Crystal & Case & Functional & Remark & Result \\
\hline
gaseous IrH(PF3)4 & name: hydridotetrakis(trifluorophosphine)iridium & ωB97X-D3(BJ) & - & Hirshfeld charge q(Ir) -0.23 e; Hirshfeld charge q(H) -0.02 e; least positive Hirshfeld charge on one trifluorophosphine ligand 0.05 e; most positive Hirshfeld charge on one trifluorophosphine ligand 0.10 e \\
gaseous IrCl(OH) & name: chloro(hydroxo)iridium & ωB97X-D3(BJ) & - & Hirshfeld charge q(Ir) 0.30 e; Hirshfeld charge q(Cl) -0.17 e; Hirshfeld partial charge of the OH fragment -0.13 e; net Hirshfeld spin population at the Ir site 2.41; net Hirshfeld spin population at the Cl site 0.27; Hirshfeld spin density on the hydroxide ligand 0.31 \\
gaseous Ir(MeCp)(CO)2⁻ & doublet, anion of: dicarbonyl(methylcyclopentadienyl)iridium & ωB97X-D3(BJ) & - & Hirshfeld charge q(Ir) 0.00 e; Hirshfeld charge q(MeCp) -0.45 e; least positive Hirshfeld partial charge among the CO ligands -0.29 e; most positive stockholder (Hirshfeld) charge on a single carbon monoxide ligand -0.27 e; net Hirshfeld spin population at the Ir site 0.32; MeCp spin population (Hirshfeld) 0.24 \\
gaseous Ir(C5Me5)(CO)2 & name: dicarbonyl(pentamethylcyclopentadienyl)iridium & ωB97X-D3(BJ) & - & Hirshfeld charge q(Ir) 0.04 e; Hirshfeld charge on the pentamethylcyclopentadienyl ligand 0.10 e; Hirshfeld charge on each CO ligand -0.07 e \\
gaseous Ir(acac)(C4H6)⁻ & doublet, anion of: (acetylacetonato)(butadiene)iridium & ωB97X-D3(BJ) & - & Hirshfeld charge q(Ir) 0.23 e; sum of Hirshfeld atomic charges over the acetylacetonate ligand -0.89 e; Hirshfeld charge on the butadiene ligand -0.34 e; net Hirshfeld spin population at the Ir site 0.01; Hirshfeld spin population on the acetylacetonato ligand 0.97; Hirshfeld spin population on the butadiene ligand 0.01 \\
gaseous IrFCl2⁻ & doublet, anion of: dichlorofluoroiridium & ωB97X-D3(BJ) & - & Hirshfeld charge q(Ir) 0.04 e; Hirshfeld charge q(F) -0.36 e; lowest net atomic charge on Cl from Hirshfeld population analysis -0.36 e; max. Hirshfeld charge on one Cl atom -0.32 e; net Hirshfeld spin population at the Ir site 0.85; net Hirshfeld spin population at the F site 0.07 \\
gaseous Ir(C5Me5)(cod)⁺ & doublet, cation of: (1,5-cyclooctadiene)(pentamethylcyclopentadienyl)iridium & ωB97X-D3(BJ) & - & Hirshfeld charge q(Ir) 0.26 e; Hirshfeld charge on the pentamethylcyclopentadienyl ligand 0.47 e; Hirshfeld charge on the 1,5-cyclooctadiene ligand 0.28 e; net Hirshfeld spin population at the Ir site 0.42; Hirshfeld spin population on the pentamethylcyclopentadienyl ligand 0.30; Hirshfeld spin population on the 1,5-cyclooctadiene ligand 0.28 \\
gaseous Ir(MeCp)(C2H4) & name: (ethylene)(methylcyclopentadienyl)iridium & ωB97X-D3(BJ) & - & Hirshfeld charge q(Ir) 0.14 e; Hirshfeld charge q(MeCp) 0.06 e; total Hirshfeld charge of the C2H4 fragment -0.20 e \\
gaseous Ir(OAc)3⁺ & doublet, cation of: tris(acetato)iridium & ωB97X-D3(BJ) & - & Hirshfeld charge q(Ir) 0.66 e; Hirshfeld charge on each acetato ligand 0.11 e; net Hirshfeld spin population at the Ir site 0.83; Hirshfeld spin population on each acetato ligand 0.06 \\
gaseous Ir(C5Me5)(C2H4)⁺ & doublet, cation of: (ethylene)(pentamethylcyclopentadienyl)iridium & ωB97X-D3(BJ) & - & Hirshfeld charge q(Ir) 0.27 e; Hirshfeld charge on the pentamethylcyclopentadienyl ligand 0.62 e; total Hirshfeld charge of the C2H4 fragment 0.11 e; net Hirshfeld spin population at the Ir site 0.60; Hirshfeld spin population on the pentamethylcyclopentadienyl ligand 0.24; Hirshfeld spin population on the ethylene ligand 0.15 \\
gaseous Ir(Me-amd)(C2H4)⁺ & doublet, cation of: (N,N'-dimethylacetamidinato)(ethylene)iridium & ωB97X-D3(BJ) & - & Hirshfeld charge q(Ir) 0.39 e; Hirshfeld charge on the N,N'-dimethylacetamidinato ligand 0.48 e; total Hirshfeld charge of the C2H4 fragment 0.13 e; net Hirshfeld spin population at the Ir site 0.67; Hirshfeld spin population on the N,N'-dimethylacetamidinato ligand 0.33; Hirshfeld spin population on the ethylene ligand 0.00 \\
gaseous Ir(allyl)(CO)⁺ & doublet, cation of: (allyl)(carbonyl)iridium & ωB97X-D3(BJ) & - & Hirshfeld charge q(Ir) 0.47 e; allyl Hirshfeld charge 0.36 e; charge on the carbonyl ligand from Hirshfeld population analysis 0.17 e; net Hirshfeld spin population at the Ir site 0.98; Hirshfeld spin population on the allyl ligand 0.01; Hirshfeld fragment spin population ρ_spin of the carbonyl ligand 0.01 \\
gaseous IrMeCl2⁺ & quartet, cation of: dichloro(methyl)iridium & ωB97X-D3(BJ) & a ground state's spin is unsure & Hirshfeld charge q(Ir) 0.63 e; total Hirshfeld charge of the methyl group 0.20 e; Hirshfeld charge q(Cl) per atom 0.09 e; net Hirshfeld spin population at the Ir site 2.11; CH3 spin population (Hirshfeld) 0.03; Hirshfeld spin density on each chlorine atom 0.43 \\
gaseous Ir(CO)3(NO) & name: tricarbonyl(nitrosyl)iridium & ωB97X-D3(BJ) & - & Hirshfeld charge q(Ir) 0.05 e; Hirshfeld charge on each CO ligand 0.01 e; Hirshfeld charge on the nitrosyl ligand -0.07 e \\
gaseous Ir(thd)(CO)⁻ & doublet, anion of: carbonyl(2,2,6,6-tetramethyl-3,5-heptanedionato)iridium & ωB97X-D3(BJ) & - & Hirshfeld charge q(Ir) -0.16 e; Hirshfeld charge on the 2,2,6,6-tetramethyl-3,5-heptanedionato ligand -0.50 e; charge on the carbonyl ligand from Hirshfeld population analysis -0.34 e; net Hirshfeld spin population at the Ir site 0.94; Hirshfeld spin population on the 2,2,6,6-tetramethyl-3,5-heptanedionato ligand 0.06; Hirshfeld fragment spin population ρ_spin of the carbonyl ligand -0.01 \\
gaseous IrFCl2⁺ & doublet, cation of: dichlorofluoroiridium & ωB97X-D3(BJ) & a ground state's spin is unsure & Hirshfeld charge q(Ir) 0.62 e; Hirshfeld charge q(F) -0.03 e; lowest net atomic charge on Cl from Hirshfeld population analysis 0.18 e; max. Hirshfeld charge on one Cl atom 0.23 e; net Hirshfeld spin population at the Ir site 0.74; net Hirshfeld spin population at the F site 0.11 \\
gaseous Ir(PMe3)⁻ & singlet, anion of: (trimethylphosphine)iridium & ωB97X-D3(BJ) & a ground state's spin is unsure; more diffuse functions might bind the anion more; the ion is at best metastable & Hirshfeld charge q(Ir) -0.79 e; Hirshfeld charge on the trimethylphosphine ligand -0.21 e \\
gaseous Ir(PF3)2⁻ & singlet, anion of: bis(trifluorophosphine)iridium & ωB97X-D3(BJ) & - & Hirshfeld charge q(Ir) -0.36 e; Hirshfeld charge on each trifluorophosphine ligand -0.32 e \\
gaseous IrCp(C2Me2) & name: (2-butyne)(cyclopentadienyl)iridium & ωB97X-D3(BJ) & - & Hirshfeld charge q(Ir) 0.07 e; Cp ligand charge (Hirshfeld) 0.00 e; Hirshfeld charge on the 2-butyne ligand -0.07 e \\
gaseous IrCp(CO)(N2)⁺ & doublet, cation of: carbonyl(cyclopentadienyl)(dinitrogen)iridium & ωB97X-D3(BJ) & - & Hirshfeld charge q(Ir) 0.23 e; Cp ligand charge (Hirshfeld) 0.45 e; charge on the carbonyl ligand from Hirshfeld population analysis 0.14 e; Hirshfeld charge on the dinitrogen ligand 0.17 e; net Hirshfeld spin population at the Ir site 0.54; Cp spin population (Hirshfeld) 0.29 \\
gaseous Ir(allyl)⁻ & doublet, anion of: (allyl)iridium & ωB97X-D3(BJ) & - & Hirshfeld charge q(Ir) -0.51 e; allyl Hirshfeld charge -0.49 e; net Hirshfeld spin population at the Ir site 0.89; Hirshfeld spin population on the allyl ligand 0.11 \\
gaseous IrH2F2⁺ & triplet, rearranged, cation of: difluorodihydridoiridium & ωB97X-D3(BJ) & - & Hirshfeld charge q(Ir) 0.72 e; lowest net atomic charge on H from Hirshfeld population analysis 0.07 e; max. Hirshfeld charge on one H atom 0.32 e; lowest net atomic charge on F from Hirshfeld population analysis -0.10 e; max. Hirshfeld charge on one F atom -0.01 e; net Hirshfeld spin population at the Ir site 1.76 \\
gaseous Ir(MeCp)(chd) & name: (1,3-cyclohexadiene)(methylcyclopentadienyl)iridium & ωB97X-D3(BJ) & - & Hirshfeld charge q(Ir) 0.15 e; Hirshfeld charge q(MeCp) -0.01 e; Hirshfeld charge on the 1,3-cyclohexadiene ligand -0.14 e \\
gaseous IrCp(CO)(py)⁻ & doublet, anion of: carbonyl(cyclopentadienyl)(pyridine)iridium & ωB97X-D3(BJ) & - & Hirshfeld charge q(Ir) 0.08 e; Cp ligand charge (Hirshfeld) -0.30 e; charge on the carbonyl ligand from Hirshfeld population analysis -0.24 e; Hirshfeld charge on the pyridine ligand -0.54 e; net Hirshfeld spin population at the Ir site 0.01; Cp spin population (Hirshfeld) 0.01 \\
gaseous Ir(acac)(CO)⁺ & doublet, cation of: (acetylacetonato)(carbonyl)iridium & ωB97X-D3(BJ) & - & Hirshfeld charge q(Ir) 0.58 e; sum of Hirshfeld atomic charges over the acetylacetonate ligand 0.25 e; charge on the carbonyl ligand from Hirshfeld population analysis 0.18 e; net Hirshfeld spin population at the Ir site 0.98; Hirshfeld spin population on the acetylacetonato ligand 0.01; Hirshfeld fragment spin population ρ_spin of the carbonyl ligand 0.00 \\
gaseous IrH2Cl2⁻ & singlet, anion of: dichlorodihydridoiridium & ωB97X-D3(BJ) & - & Hirshfeld charge q(Ir) -0.03 e; Hirshfeld charge q(H) per atom -0.04 e; Hirshfeld charge q(Cl) per atom -0.44 e \\
gaseous IrOF4⁺ & singlet, cation of: tetrafluorooxoiridium & ωB97X-D3(BJ) & - & Hirshfeld charge q(Ir) 1.11 e; Hirshfeld charge q(O) 0.09 e; Hirshfeld charge q(F) per atom -0.05 e \\
gaseous IrCl2(NH2)⁺ & doublet, cation of: amidodichloroiridium & ωB97X-D3(BJ) & - & Hirshfeld charge q(Ir) 0.48 e; Hirshfeld charge q(Cl) per atom 0.11 e; Hirshfeld charge of the amido ligand 0.30 e; net Hirshfeld spin population at the Ir site 0.69; Hirshfeld spin density on each chlorine atom 0.18; Hirshfeld-integrated spin density on the amide (NH2) ligand -0.04 \\
gaseous IrClBr3⁻ & triplet, anion of: tribromochloroiridium & ωB97X-D3(BJ) & - & Hirshfeld charge q(Ir) 0.14 e; Hirshfeld charge q(Cl) -0.29 e; Hirshfeld charge q(Br) per atom -0.28 e; net Hirshfeld spin population at the Ir site 1.50; net Hirshfeld spin population at the Cl site 0.12; Hirshfeld spin density on each bromine atom 0.12 \\
gaseous Ir(EtCp)(C2H4)2⁺ & doublet, cation of: (ethylcyclopentadienyl)bis(ethylene)iridium & ωB97X-D3(BJ) & - & Hirshfeld charge q(Ir) 0.29 e; Hirshfeld charge of the ethylcyclopentadienyl group 0.43 e; least positive Hirshfeld charge on one ethylene ligand 0.13 e; most positive Hirshfeld charge on one ethylene ligand 0.15 e; net Hirshfeld spin population at the Ir site 0.48; Hirshfeld spin population on the ethylcyclopentadienyl ligand 0.27 \\
gaseous IrH2Cl⁻ & doublet, anion of: chlorodihydridoiridium & ωB97X-D3(BJ) & - & Hirshfeld charge q(Ir) -0.30 e; Hirshfeld charge q(H) per atom -0.11 e; Hirshfeld charge q(Cl) -0.48 e; net Hirshfeld spin population at the Ir site 1.00; Hirshfeld spin density on each hydrogen atom 0.00; net Hirshfeld spin population at the Cl site 0.01 \\
gaseous IrCl3(OH)⁻ & triplet, anion of: trichloro(hydroxo)iridium & ωB97X-D3(BJ) & - & Hirshfeld charge q(Ir) 0.20 e; lowest net atomic charge on Cl from Hirshfeld population analysis -0.35 e; max. Hirshfeld charge on one Cl atom -0.30 e; Hirshfeld partial charge of the OH fragment -0.24 e; net Hirshfeld spin population at the Ir site 1.50; lowest Hirshfeld spin population on a single Cl atom 0.09 \\